{"compound": "triclinic Zr3Gd4O12", "space_group": "No. 2", "method": "r2SCAN shifted to the HSE06 gap", "threshold energy for direct absorption of 1 per micrometer [eV]": 5.79, "calculated absorption edge offset above E_g [eV]": 0.15, "threshold energy for direct absorption of 10 per micrometer [eV]": 6.22, "α_dir(589 nm) [per μm]": 0.00, "ideal PCE at 0.5 μm absorber thickness (direct transitions only) [%]": 0.0}